{"formula": "Si2Ti", "sg": "Fddd", "case": "randomly distributed substitutional Mo on Ti sites, Ti-site fraction 36%, overall site fraction 11.9/100, no phonons, direction-averaged", "xc": "r²SCAN + Kubo-Greenwood on PBEsol geometries", "residual (zero-temperature) resistivity [micro-ohm cm]": 112, "residual electrical resistivity normalized by defect concentration [μΩ cm per % of sites]": 9.4}
{"formula": "Ir", "sg": "Fm-3m", "case": "randomly distributed substitutional Ar on Ir sites, N_defects/N_sites = 5.8/100, static ions, directional average", "xc": "LDA + Kubo-Greenwood on PBEsol geometries", "residual (zero-temperature) resistivity [micro-ohm cm]": 29.0, "residual electrical resistivity normalized by defect concentration [μΩ cm per % of sites]": 5.0}
{"formula": "CoSi2", "sg": "Fm-3m", "case": "randomly distributed substitutional Zn on Co sites, Co-site fraction 9%, overall site fraction 2.9/100, no phonons, direction-averaged", "xc": "PBEsol + Kubo-Greenwood", "remark": "the extrapolation to zero broadening is over 20% unsure", "residual (zero-temperature) resistivity [micro-ohm cm]": 7.8, "residual electrical resistivity normalized by defect concentration [μΩ cm per % of sites]": 2.7}
{"formula": "Ru", "sg": "P63/mmc", "case": "randomly distributed substitutional Ta on Ru sites, N_defects/N_sites = 6.2/100, static ions, directional average", "xc": "PBEsol + Kubo-Greenwood", "residual (zero-temperature) resistivity [micro-ohm cm]": 18.3, "residual electrical resistivity normalized by defect concentration [μΩ cm per % of sites]": 2.9}